DFT results

When Mg2TeSe (space group P4/mmm) is calculated with LDA (remark: doubtful: it includes the strain energy of another functional's geometry), the energy of mixing from MgSe and MgTe in the Fm-3m structure is 54.37 meV/atom.